DFT results

[r2SCAN+D3(BJ)] ordered CrS1.5Se0.5 (P3m1): volume = 16.9 Å³ per atom
[DFT-r2SCAN] Bi3AuCo (P21/m): volume = 24.8 Å³ per atom
[r2SCAN+D3(BJ)] Zn2Pd3Mo (P4/mmm): formation energy = -0.38 eV per atom
[rVV10] ordered MoSe1.25Te0.75 (P3m1): formation energy = -0.41 eV per atom